Simulation summary

## the Σ17 (334)[1-10] symmetric tilt grain boundary in rock-salt TiN
r2SCAN + Landauer transport results
remark: this method missed its lab check on pure metals' clean boundaries; may not be converged
RA product: 0.922 fΩ m²
mean reflection coefficient for electrons: 54.8 %
Landauer conductance divided by cross-sectional area: 0.5941 ×10¹⁵ S/m²

## zinc-blende ZnS(110) slab bearing two intact H2S, one SH and one H for every three surface Zn atoms, band of the S-H stretch of SH2 bonded to Zn (the 2nd highest in wavenumber of 6 such; 3 modes per cell), 1.2 nm² per periodic cell
PBEsol results
remark: not checked against measurements
IIR per cell (E ⊥ surface): 24 km/mol

## GaN in the flat-layer P6_3/mmc-type hexagonal structure (planarity imposed), 4.17% of cation sites occupied by La, cell and ions relaxed to zero stress, single Ga46La2N48 SQS cell
LDA results
remark: not checked against measurements
a lattice parameter: 3.318 angstrom
lattice parameter c: 4.711 angstrom

## dititanium nitride (Ti2N) (P42/mnm), V_Ti–H complex
PBEsol on rescaled r2SCAN geometries results
remark: not checked against measurements
base-10 logarithm of the number of vacancies per host atom needed to bind half of the hydrogen atoms at 100 °C: -5.2
base-10 logarithm of the number of vacancies per host atom needed to bind half of the hydrogen atoms at 400 °C: -3.1
base-10 logarithm of the number of vacancies per host atom needed to bind half of the hydrogen atoms at 800 °C: -2.2

## the reaction SiH3* → SiH2* + H* on Si-terminated tetragonal MoSi2(112)
r2SCAN+rVV10//rev-vdW-DF2 results
remark: the same calculation in rev-vdW-DF2 missed its lab check; the saddle has no imaginary mode on a rigid slab
activation barrier relative to the adsorbed reactant: 0.24 eV

## elemental silicon (Si), Pt_Si, charge -1, spin 1/2, about C1 symmetry, nucleus: Si with 1 Pt at 2.34 Å and 3 Si at 2.34 to 2.38 Å, 2.34 Å from the atom with the most spin
HSE06 results
remark: not the lowest state that a search found; the ground state is unsure; rough, as it's sensitive to the k-mesh; the isotropic part lacks core polarization
weakest principal silicon-29 hyperfine coupling: -107 MHz
middle principal silicon-29 HFC value by magnitude: -108 MHz
largest-magnitude principal value of the ²⁹Si hyperfine tensor: -164 MHz

## amorphous InGaZnO4 (bare surface), etch step *GaBr2 + HBr(g) → *GaBr2-Br + H (on 1 Br) (HBr splitting its H-Br bond; once the site has reacted with 2 HBr), at a site with one Ga that starts bonded to O at 1.86, O at 1.96, O at 2.01, O at 2.03 and Br at 2.36 Å, 1.16 nm² cell
HSE06-D3(BJ)//r2SCAN+rVV10 results
remark: one patch of a glass that a learned potential made; the reference surface relaxed to a lower form; the site starts with other ligands than the equation's
calculated electronic gap of the starting thin slab model, counting surface states: 2.82 eV
highest occupied orbital energy of the initial slab on the absolute vacuum scale: -7.64 eV
E_LUMO − E_vac of the slab before reaction: -4.82 eV
calculated bandgap of the thin slab with surface states in the adsorbed-product configuration: 2.61 eV

## germanium (Ge), C_i, at the measured lattice, charge 0, atom: C with 3 Ge at 1.85 to 1.92 Å, part of the defect
r2SCAN results
remark: the ground state's spin is unsure
C Bader charge q (ground state): -1.36 e

## H diffusion into the Rh(111) surface, hydrogen coverage 1.8 nm⁻², from the most favorable site on the surface to the most favorable one at most 2.15 Å beneath it, neglecting quantum tunneling
rev-vdW-DF2 + harmonic transition-state theory results
decimal logarithm of the rate constant k in reciprocal seconds at 200 °C: 4.3
decimal logarithm of the rate constant k in reciprocal seconds at 300 °C: 5.8
decimal logarithm of the rate constant k in reciprocal seconds at 400 °C: 6.9

## clean silicon (001) 2×1 surface with one germanium atom in the nearest like top-layer site not bonded to the site, reaction BH3(g) → BH2* + H* (dissociative adsorption) at the two atoms of one dimer (bare Si and bare Si), in-plane supercell area 2.36 nm²
rev-vdW-DF2//r2SCAN+rVV10 results
remark: r2SCAN+rVV10 missed its lab check on barriers
surface reaction barrier from the adsorbed reactant, E_act: 0.08 eV
saddle-point energy relative to the separated reactants: -1.87 eV
activation energy of the reverse reaction: 0.03 eV

## gaseous ScCl3(CO), name: carbonyltrichloroscandium
binary-encounter-Bethe (BEB) theory on Hartree-Fock orbitals with an ωB97M-V threshold results
remark: not checked against measurements; Hartree-Fock's electronic state may differ from DFT's
electron-impact TICS at 100 eV: 14.1 Å²
electron-impact TICS at 200 eV: 11.2 Å²
electron-impact TICS at 500 eV: 6.61 Å²
electron-impact TICS at 1000 eV: 4.02 Å²

## substitutional N on one Al site 2.3 Å below the Al-terminated θ-CuAl2(001) surface, off-site relaxation of N
BEEF-vdW on rescaled rev-vdW-DF2 geometries results
remark: the same calculation in rev-vdW-DF2 missed its lab check on pure metals; metastable, as a structure with a displaced host atom lies lower
energy change on replacing one aluminum atom with nitrogen drawn from gaseous NH3 less 3/2 H2, the removed atom going to solid aluminum: 1.11 eV

## gas-phase EI fragmentation pathway PtCl4 + e⁻ → PtCl3 + Cl⁺ + 2e⁻
ωB97M-V//ωB97X-D3(BJ) results
remark: not checked against measurements
thermochemical reaction threshold ΔE(0 K): 14.60 eV

## Hf0.5Zr0.5O2 in the tetragonal P42/nmc structure with Y replacing 12.5% of the cations, charge-balanced by vacancies on 3.12% of the O sites, on a (111) polar-phase template at -2% epitaxial strain, in its own energetically favored orientation, one Hf14Zr14Y4O62 quasirandom configuration
r2SCAN+rVV10 results
effective coordination of Y atoms: 7.7
d_mean(Y), bond length: 2.314 angstrom
effective coordination of Hf atoms: 6.6
d_mean(Hf), bond length: 2.132 angstrom
effective coordination of Zr atoms: 6.9
d_mean(Zr), bond length: 2.154 angstrom

## B2 RuAl (Pm-3m), Mo on Ru's site
PBEsol results
remark: not checked against measurements
diagonal component of the isotropic elastic dipole tensor, P11 = P22 = P33 (positive for lattice expansion): 5.1 eV

## Cl at the fcc Ir Σ9 (221)[1-10] symmetric tilt GB, 1 solute atom per 0.89 nm²
PBEsol results
remark: the same calculation in r2SCAN missed its lab check
lowest segregation energy, referenced to a substitutional site in bulk Ir (negative values favour segregation): -1.79 eV

## wurtzite GaN co-doped with Zn (16.7% of cation sites) and Zr (16.7% of cation sites), (0001) film, +2% biaxial strain, one Ga32Zn8Zr8N48 SQS
LDA results
remark: the same calculation in r2SCAN+rVV10 missed its lab check
high-frequency relative permittivity ε∞ perpendicular to c: 6.68
ε∞ parallel to c: 6.80

## amorphous Ga-Zn mixed oxide with a molar Ga-to-Zn ratio of 5:1, Ga atom (neighbours O at 1.85, 1.91 and 1.92 Å; nearest metal Zn at 2.86 Å; 1.73 Å from the defect) with the most spin in its sphere at an O vacancy holding two H (charge +1; as H2; the missing O was bonded to 3 Ga; nearest metals Ga at 1.7 Å, Ga at 2.6 Å, Ga at 2.8 Å, Ga at 2.9 Å and Ga at 3.4 Å)
LAK on r2SCAN geometries results
remark: a learned potential made the glass; this form is never the stable one in HSE06
s-projected atomic spin population (PAW sphere): 0.207 electrons
p contribution to the atom's net spin in its projector augmented-wave (PAW) sphere: 0.133 electrons
on-site d spin population (PAW sphere): -0.005 electrons

## F interstitial in amorphous In-Ga-Zn-O (In:Ga:Zn = 3:1:2), fluoride when the charge is -1, F bridging Zn, In and In at 1.96, 2.20 and 2.54 Å respectively, Fermi level at the CB minimum, chemical potential set by ½F2
HSE06 (relaxed in HSE06) results
remark: a learned potential made the glass; not checked against measurements; one site in one model
charged-state formation energy (q = -1): -3.07 eV

## In2LiPd (Fm-3m)
PBEsol results
unit-cell parameter a: 6.5133 angstrom

## the reaction CHCHCHC(CH)CHC* + O* → CCHCHC(CH)CHC* + OH* on Ru(0001)
RPBE//rev-vdW-DF2 results
remark: not checked against measurements
energy of reaction with all species adsorbed separately: 0.34 eV

## Ni-substituting Zr at the [001] symmetric tilt Σ5 (210) grain boundary in CsCl-type NiAl, 1 solute atom per 0.73 nm²
RPBE results
remark: not checked against measurements; a lower, rearranged form isn't counted
change in Griffith work of interfacial separation per solute atom (Rice-Wang, negative if embrittling), solute at the energetically preferred site on either fracture surface: -1.27 eV

## gaseous ZrCl3⁺, singlet, cation of: zirconium trichloride
ωB97X-D3(BJ) results
harmonic wave number ν̃ of vibration 1 of 6 in order of increasing energy: 88 cm-1
harmonic wave number ν̃ of vibration 2 of 6 in order of increasing energy: 114 cm-1
harmonic wave number ν̃ of vibration 3 of 6 in order of increasing energy: 115 cm-1
harmonic wave number ν̃ of vibration 4 of 6 in order of increasing energy: 460 cm-1
harmonic wave number ν̃ of vibration 5 of 6 in order of increasing energy: 494 cm-1
harmonic wave number ν̃ of vibration 6 of 6 in order of increasing energy: 494 cm-1

## molybdenum (Mo) (Im-3m), In_Mo at the 1/2⟨111⟩ screw dislocation, dislocation with b = 1/2⟨111⟩ lying along ⟨111⟩, defect–image distance 8.1 Å along the line
RPBE on PBEsol geometries results
remark: the same calculation in r2SCAN missed its lab check in other metals
defect–dislocation interaction energy, with attraction counted as positive: 0.59 eV